ZrO(CN2) (Imm2) / rev-vdW-DF2 / density ρ: 3.09 g/cm³ / energy relative to competing phases: 320 meV atom⁻¹
hafnium nickel silicide HfNi4Si2 (P4_2/mnm), spin-unpolarized / r2SCAN / density ρ: 9.03 g/cm³ / cohesion energy: 5.54 eV atom⁻¹ / DOS at the Fermi level: 0.63 per eV per atom
Ca3BrCl2F3 (C2/m) / PBE / density ρ: 2.89 g/cm³ / energy relative to competing phases: 11 meV atom⁻¹ / cohesion energy: 4.60 eV atom⁻¹
Mn3(PO4)2 (manganese(II) phosphate) (R-3m) / r²SCAN+U / density ρ: 4.18 g/cm³ [lab value: Mn3(PO4)2 (phase not stated): density 3.798 g/cm³ (X-ray cell)]
intermetallic KCd4Bi3 (P4/mmm) / r2SCAN / density ρ: 7.09 g/cm³ / energy relative to competing phases: 5 meV atom⁻¹ / cohesion energy: 1.66 eV atom⁻¹ / DOS at the Fermi level: 0.09 per eV per atom
Cu3O4 (Fm-3m) / r2SCAN / density ρ: 4.83 g/cm³ / energy relative to competing phases: 179 meV atom⁻¹ / cohesion energy: 3.78 eV atom⁻¹ / DOS at the Fermi level: 0.30 per eV per atom
VFe2BeB4 (Pmmm) / PBE / density ρ: 5.59 g/cm³ / energy relative to competing phases: 7 meV atom⁻¹ / cohesion energy: 5.98 eV atom⁻¹ / DOS at the Fermi level: 0.35 per eV per atom
MnSO4 (manganese sulfate) (Cmcm) / r²SCAN+rVV10 / density ρ: 3.54 g/cm³ / cohesion energy: 4.76 eV atom⁻¹ [lab value: density 3.46 g/cm³ (α, X-ray density, from lattice constants)]
lead lutetium telluride PbLu2Te4 (C2/m) / r²SCAN+rVV10 / density ρ: 7.43 g/cm³ / energy relative to competing phases: 24 meV atom⁻¹ / cohesion energy: 4.41 eV atom⁻¹
LaCl (lanthanum monochloride) (Fm-3m) / PBE / density ρ: 5.77 g/cm³ / energy relative to competing phases: 100 meV atom⁻¹ / cohesion energy: 4.37 eV atom⁻¹ / DOS at the Fermi level: 0.73 per eV per atom
lanthanum magnesium manganese oxide La2MgMnO6 (R-3) / r²SCAN+U / density ρ: 6.45 g/cm³
lithium iron phosphide Li3Fe4P4 (P4mm) / r2SCAN / density ρ: 3.65 g/cm³ / energy relative to competing phases: 70 meV atom⁻¹ / cohesion energy: 3.86 eV atom⁻¹ / DOS at the Fermi level: 0.49 per eV per atom
Cs2MgGeS4 (C2) / PBE / density ρ: 3.00 g/cm³ / energy relative to competing phases: 2 meV atom⁻¹ / cohesion energy: 3.46 eV atom⁻¹
lanthanum thorium iodide LaThI6 (I4/m) / r²SCAN+rVV10 / density ρ: 5.96 g/cm³ / energy relative to competing phases: 82 meV atom⁻¹ / cohesion energy: 3.90 eV atom⁻¹
Dion–Jacobson layered perovskite Nb3Ba2CsO10 / r2SCAN / density ρ: 5.63 g/cm³ / energy relative to competing phases: -9 meV atom⁻¹ / cohesion energy: 6.33 eV atom⁻¹
S2OF6C (P1) / r²SCAN+D3 / density ρ: 2.20 g/cm³